Computed values

- amorphous In-Ga-Zn-O (In:Ga:Zn = 4:2:3), O atom (bonded to 2 In and 2 Zn; 2.59 Å from the defect) at interstitial H (charge -1; as H on metal; nearest metals Zn at 1.6 Å, Zn at 2.0 Å, Ga at 2.5 Å, In at 3.2 Å and In at 3.2 Å): LAK on r2SCAN geometries (remark: such values missed their lab check; a learned potential made the glass; usually not the lowest form at this charge; the sign means little, as η is near 1) ¹⁷O QCC (C_Q) -1.73 MHz
- scission of surface-bound CH2NC into surface-bound CH2 and CN on the Al/Rh termination of RhAl(110): rev-vdW-DF2 (remark: not checked against measurements) reaction energy for separately adsorbed reactants and products -0.06 eV
- prereaction complex for gas-phase formation of Al(CH3)Cl2 and CH4 from Al(CH3)2Cl and HCl by protonolysis, spin-zero state: ωB97M-V//ωB97X-D3(BJ) (remark: not checked against measurements) ΔH(298 K) relative to separated reactants -27.8 kJ mol⁻¹
- gas-phase reaction GeH3(OEt) → GeH3(OH) + C2H4: PBE0-D3(BJ) (remark: not checked against measurements) ΔH‡ (298 K), one step 257.1 kJ mol⁻¹, one-step entropy change on activation at 298 K and 1 bar 10 J/(mol K)
- Zn/Hf co-substituted wurtzite GaN with cation-site fractions of 4.17% Zn and 4.17% Hf, unstressed single-domain crystal, disorder represented by a single Ga44Zn2Hf2N48 quasirandom cell: HSE06 (remark: not checked against measurements) C11 349 GPa, C12 134 GPa, C13 103 GPa, C33 370 GPa, C44 94 GPa
- amorphous Ga2O3, Ga atom (bonded to 5 O; 3.43 Å from the defect) at an O vacancy holding one H (charge -1; as H on metal; the missing O was bonded to 3 Ga; nearest metals Ga at 1.7 Å, Ga at 1.8 Å, Ga at 2.5 Å, Ga at 3.0 Å and Ga at 3.7 Å): LAK on r2SCAN geometries (remark: such values missed their lab check; a learned potential made the glass; metals trap two of the electrons, and in HSE06 such forms are almost never as stable as charge +1) ⁷¹Ga quadrupolar coupling constant C_Q -18.8 MHz
- a free-standing (001) film of 5 cation layers cut from tetragonal (P42/nmc) HfO2, indexed on a 3.6 × 3.6 × 5.2 Å cell, bare: r2SCAN+rVV10 (remark: this method missed its lab check; it may have no barrier to the lower form; only metastable) percent change in the distance between cation planes 1 and 2 with respect to the bulk (counting inward from each surface and averaging the two) 1.8 %, percent change in the distance between cation planes 2 and 3 with respect to the bulk (counting inward from each surface and averaging the two) 1.1 %
- iridium in Fm-3m, unsupported (100) film with a thickness of 1.16 nm, made, 6 layers of atoms, upper face decorated with ordered oxygen adatoms at an areal density of 6.7 nm⁻²: r2SCAN DOS at EF per conductor atom 1.06 states/(eV atom)